Calculated properties

crystal & space group & method & density of electronic states at ε$_{F}$ [per eV per atom] \\
\hline
cubic MgPdCuZn & F$\bar{4}$3m & r²SCAN & 0.31 \\
triclinic Pd$_{3}$Pt$_{2}$Au$_{2}$ & P$\bar{1}$ & r²SCAN & 1.23 \\
VW & Imma & r²SCAN & 0.83 \\
Ti2Co3Ir3 & Pmmm & r²SCAN & 0.65 \\
CaPd2Zn3 & P6/mmm & r²SCAN & 0.39 \\
Au4Zn3Ga & I4/mmm & r²SCAN & 0.22 \\
monoclinic UZr$_{3}$N$_{4}$ & P2/c & r²SCAN & 0.51 \\
orthorhombic Rh$_{2}$Ir & Immm & r²SCAN & 1.04 \\